DFT results

compound & space group & theory & remark & result \\
\hline
Ba$_2$Zn$_2$ClF$_7$ & P2$_1$/m, #11 & r²SCAN & - & number of electrons in occupied 5p states per Ba atom 6.0; mean energy of the filled barium 5p states measured from the valence band edge -9.59 eV; number of electrons in occupied 3d states per Zn atom 10; mean energy of the filled zinc 3d states measured from the valence band edge -3.27 eV; number of electrons in occupied 3p states per Cl atom 5.7; mean energy of the filled chlorine 3p states measured from the valence band edge -1.15 eV \\
lanthanum cobalt phosphide (LaCo$_2$P$_2$) & P4/nmm, #129 & r²SCAN & - & number of electrons in occupied 5d states per La atom 2.4; number of electrons in occupied 4f states per La atom 0.3; occupied La 4f band centre relative to E$_F$ -1.98 eV; number of electrons in occupied 3d states per Co atom 7.9; occupied Co 3d band centre relative to E$_F$ -1.78 eV; number of electrons in occupied 3p states per P atom 3.7 \\
strontium palladium silicide (SrPd$_4$Si$_4$) & I4/m, #87 & r²SCAN & - & C$_{16}$ 13.7 GPa \\
strontium bismuth phosphide (Sr$_6$Bi$_3$P) & P2$_1$/c, #14 & r²SCAN+rVV10 & - & ∂E$_g$/∂p 47.7 meV/GPa; theoretical V(dE_g/dV) -1.39 eV; theoretical V(∂E$_g$^dir/∂V) -1.39 eV; modulus of hydrostatic compression 29.2 GPa \\
intermetallic Mg$_{11}$Ir$_2$ & I$\bar{4}$3m, #217 & r²SCAN & - & rigidity modulus 35.7 GPa; Young's modulus 89.9 GPa; Poisson coefficient 0.26; mass density 4.37 g cm⁻³; modulus of hydrostatic compression 62.6 GPa; universal elastic anisotropy index 0.09 \\
potassium copper plutonium chloride (K$_3$Cu$_2$PuCl$_9$) & C2/m, #12 & HSE06 & - & theoretical bandgap energy 0.00 eV \\
intermetallic ScZrNi & Pnma, #62 & r²SCAN & metallic, and in good metals electrons carry most of the heat & Pugh's ratio B/G 2.75; P-wave velocity V$_P$ 5.10 km s⁻¹; transverse sound velocity 2.53 km s⁻¹; v$_m$ 2.83 km s⁻¹; characteristic Debye temperature Θ 317 K; κ$_L$,min 0.80 W/mK \\
platinum rhodium telluride (Pt$_3$RhTe$_8$) & C2/m, #12 & r²SCAN+rVV10 & - & nearest-neighbour bond length d(Rh–Te) 2.65 Å; nearest-neighbour bond length d(Pt–Te) 2.68 Å \\